| Compound | Space group | System | Theory | Remark | Result |
|---|---|---|---|---|---|
| cubic Fr2LuAgBr6 | Fm-3m, no. 225 | - | r2SCAN+D3(BJ)-ATM | - | static permittivity 9 |
| trigonal Zn3SSe2 | P3m1, no. 156 | - | MACE-MPA-0 (machine-learned potential) | - | lowest optical phonon at the zone centre (negative if imaginary) 33.58 cm⁻¹ |
| monoclinic ordered Sn0.5SiGe1.5N4 | Pm, no. 6 | - | mBEEF | - | energy of formation -0.4 eV per atom |
| monoclinic AgHg2InSeS3 | Cm, no. 8 | - | DFT (PBEsol) | - | transverse speed of sound in a polycrystal 1.539 km/s; elastic Debye temperature 175.9 K |
| Nb2S | P4/nmm | +1% uniaxial strain along [110] | r2SCAN+D3(BJ) | - | volume 17 Å³ per atom |
| hexagonal LaIr2Al3 | P6/mmm, no. 191 | - | BLYP | doubtful: it includes the strain energy of another functional's geometry | energy of formation -0.8 eV per atom |
| tetragonal ZrAgAl2 | P4/mmm, no. 123 | - | r2SCAN meta-GGA | - | volume 18 Å³ per atom |
| rhombohedral CdGeN2 | R3m, no. 160 | - | rev-vdW-DF2 | - | density of states within about 0.2 eV of the Fermi level 0.141 states/eV per atom |